DFT results

According to HSE06 on r2SCAN+rVV10 geometries, m-phase HfO2 (P21/c) containing yttrium at 6.25% and vanadium at 6.25% of all cations (σ = 0, single SQS configuration, Hf28Y2V2O64) (remark: not checked against measurements) has a calculated E_g (counting any defect levels) of 3.2 eV.
According to HSE06 on r2SCAN+rVV10 geometries, the nonpolar orthorhombic Pbcn polymorph of HfO2 at cation fractions of 9.38% Sc and 9.38% P (σ = 0, single SQS configuration, Hf26Sc3P3O64) (remark: not checked against measurements) has a calculated E_g (counting any defect levels) of 5.5 eV.
According to HSE06 on r2SCAN+rVV10 geometries, the polar Pca2₁ phase of Hf0.5Zr0.5O2 with 12.5 cat.% Gd and compensating vacancies on 3.12% of O sites ((001) film, equibiaxial strain +2%, one SQS realization (Hf14Zr14Gd4O62), lowest unconstrained path found for polarization switching in 32 f.u.) (remark: 4f levels left out) has a calculated E_g (at the transition state) of 5.4 eV.
According to r2SCAN+rVV10, Mg-Ta co-doped wurtzite GaN with 16.7% Mg and 8.33% Ta on the cation sites (σ = 0, single SQS configuration, Ga36Mg8Ta4N48) (remark: the same calculation in HSE06 missed its lab check) has a calculated E_g (counting any defect levels) of 2.2 eV.
At the HSE06 on r2SCAN+rVV10 geometries level, Ge,Ti-codoped polar orthorhombic Hf0.5Zr0.5O2 (Pca2₁) with 6.25% Ge and 6.25% Ti on the cation sites (σ = 0, Hf14Zr14Ge2Ti2O64 SQS (one configuration), lowest path found for P reversal of 32 f.u., no constraint on the path) (remark: the saddle is unconfirmed) shows a calculated E_g (at the transition state) of 4.8 eV.
According to HSE06 on r2SCAN+rVV10 geometries, antipolar Pbca-ZrO2 with 6.25% of the host cations replaced by gallium and 1.56% of the oxygen sites left vacant to compensate (epitaxially strained to the (111) plane of the polar phase at 0% biaxial strain, in its own lowest-energy orientation, single Zr30Ga2O63 SQS) (remark: not checked against measurements) has a calculated E_g (counting any defect levels) of 5.2 eV.
According to r2SCAN, the polar Pca2₁ phase of Hf0.5Zr0.5O2 with 12.5 cat.% Ho and compensating vacancies on 3.12% of O sites (σ = 0, single SQS configuration, Hf14Zr14Ho4O62) (remark: not checked against measurements; 4f levels left out) has a calculated E_g (counting any defect levels) of 4.2 eV.
According to r2SCAN+rVV10, AlN, layered hexagonal, buckling suppressed by constraint, cation-site dopants Zn (16.7%) and Zr (16.7%) (Al32Zn8Zr8N48 SQS supercell, one configuration, coherent with wurtzite (0001) at -3% biaxial strain) (remark: the same calculation in HSE06 missed its lab check) has a calculated E_g (counting any defect levels) of 2.0 eV.
At the r2SCAN+rVV10 level, Ba,Nb-codoped polar orthorhombic ZrO2 (Pca2₁) with 6.25% Ba and 12.5% Nb on the cation sites (σ = 0, single SQS configuration, Zr26Nb4Ba2O64) (remark: not checked against measurements) shows a calculated E_g (counting any defect levels) of 3.0 eV.